DFT results

Formula	Space group	Method	Result
In3AgSr	Cmcm, #63	r²SCAN	interband part of Im ε(ω) at a photon energy of 3 eV 13; interband part of Im ε(ω) at a photon energy of 5 eV 3.3
Cu2Pd3La3	Cmcm, #63	r²SCAN	interband part of Im ε(ω) at a photon energy of 0.5 eV 77; interband part of Im ε(ω) at a photon energy of 0.75 eV 53; interband part of Im ε(ω) at a photon energy of 1 eV 42; interband part of Im ε(ω) at a photon energy of 1.25 eV 30; interband part of Im ε(ω) at a photon energy of 1.5 eV 22; interband part of Im ε(ω) at a photon energy of 2 eV 13
OsCs2P2	Ibam, #72	r2SCAN+rVV10	interband part of Im ε(ω) at a photon energy of 3 eV 6.7; interband part of Im ε(ω) at a photon energy of 5 eV 3.8
SrAgO2	P4/mmm	r²SCAN	interband part of Im ε(ω) at a photon energy of 3 eV 1.4; interband part of Im ε(ω) at a photon energy of 5 eV 2.6
Zn9AuRh2	P4/mmm, #123	r²SCAN	interband part of Im ε(ω) at a photon energy of 3 eV 10; interband part of Im ε(ω) at a photon energy of 5 eV 7.3
AuAgScCa	P4mm, #99	r²SCAN	interband part of Im ε(ω) at a photon energy of 0.5 eV 67; interband part of Im ε(ω) at a photon energy of 0.75 eV 49; interband part of Im ε(ω) at a photon energy of 1 eV 15; interband part of Im ε(ω) at a photon energy of 1.25 eV 9.4; interband part of Im ε(ω) at a photon energy of 1.5 eV 9.0; interband part of Im ε(ω) at a photon energy of 2 eV 8.1
Zn2PtSr	R-3m, #166	r²SCAN	interband part of Im ε(ω) at a photon energy of 0.5 eV 31; interband part of Im ε(ω) at a photon energy of 0.75 eV 31; interband part of Im ε(ω) at a photon energy of 1 eV 27; interband part of Im ε(ω) at a photon energy of 1.25 eV 20; interband part of Im ε(ω) at a photon energy of 1.5 eV 13; interband part of Im ε(ω) at a photon energy of 2 eV 9.9
Ga2AuIrCa	P4/nmm, #129	r²SCAN	interband part of Im ε(ω) at a photon energy of 0.5 eV 79; interband part of Im ε(ω) at a photon energy of 0.75 eV 78; interband part of Im ε(ω) at a photon energy of 1 eV 41; interband part of Im ε(ω) at a photon energy of 1.25 eV 32; interband part of Im ε(ω) at a photon energy of 1.5 eV 19; interband part of Im ε(ω) at a photon energy of 2 eV 16
Al3Ni2U	P6/mmm, #191	r²SCAN	interband part of Im ε(ω) at a photon energy of 3 eV 13; interband part of Im ε(ω) at a photon energy of 5 eV 10
CuPt2Pd	R-3m, #166	r²SCAN	interband part of Im ε(ω) at a photon energy of 0.5 eV 123; interband part of Im ε(ω) at a photon energy of 0.75 eV 73; interband part of Im ε(ω) at a photon energy of 1 eV 39; interband part of Im ε(ω) at a photon energy of 1.25 eV 28; interband part of Im ε(ω) at a photon energy of 1.5 eV 23; interband part of Im ε(ω) at a photon energy of 2 eV 18
GaPtZr	P-62m, #189	r²SCAN	interband part of Im ε(ω) at a photon energy of 0.5 eV 4.1; interband part of Im ε(ω) at a photon energy of 0.75 eV 10; interband part of Im ε(ω) at a photon energy of 1 eV 22; interband part of Im ε(ω) at a photon energy of 1.25 eV 25; interband part of Im ε(ω) at a photon energy of 1.5 eV 21; interband part of Im ε(ω) at a photon energy of 2 eV 26
NiCe2N2	I4/mmm, #139	r²SCAN	interband part of Im ε(ω) at a photon energy of 3 eV 6.5; interband part of Im ε(ω) at a photon energy of 5 eV 7.1
AlIr2ZrCa	I-4m2, #119	r²SCAN	interband part of Im ε(ω) at a photon energy of 0.5 eV 37; interband part of Im ε(ω) at a photon energy of 0.75 eV 31; interband part of Im ε(ω) at a photon energy of 1 eV 25; interband part of Im ε(ω) at a photon energy of 1.25 eV 22; interband part of Im ε(ω) at a photon energy of 1.5 eV 16; interband part of Im ε(ω) at a photon energy of 2 eV 18
IrInBa2O6	Fm-3m, #225	r²SCAN	interband part of Im ε(ω) at a photon energy of 0.5 eV 1.7; interband part of Im ε(ω) at a photon energy of 0.75 eV 0.14; interband part of Im ε(ω) at a photon energy of 1 eV 0.00; interband part of Im ε(ω) at a photon energy of 1.25 eV 0.00; interband part of Im ε(ω) at a photon energy of 1.5 eV 0.01; interband part of Im ε(ω) at a photon energy of 2 eV 2.4
W2RhIr5	Amm2	r²SCAN	interband part of Im ε(ω) at a photon energy of 3 eV 38; interband part of Im ε(ω) at a photon energy of 5 eV 13
Pt8La2B	Amm2, #38	r²SCAN	interband part of Im ε(ω) at a photon energy of 0.5 eV 77; interband part of Im ε(ω) at a photon energy of 0.75 eV 45; interband part of Im ε(ω) at a photon energy of 1 eV 39; interband part of Im ε(ω) at a photon energy of 1.25 eV 31; interband part of Im ε(ω) at a photon energy of 1.5 eV 32; interband part of Im ε(ω) at a photon energy of 2 eV 27